First-principles data

DFT (r2SCAN) predicts that Ru(TeO3)2 in P21/c has a bulk modulus of 32 GPa.